First-principles data

single Ag atom on hydroxylated α-Al2O3(0001) carrying 15.3 bridging OH nm⁻² / r²SCAN+rVV10 / distance to the closest O atom at the energetically most favorable site 2.33 angstrom / zad − z_top(clean) at the lowest-energy site 1.42 angstrom / Bader partial charge at the energetically preferred site -0.03 e / magnitude of the Hirshfeld atomic spin population N↑ − N↓ of the adatom at the minimum-energy site 0.79 μB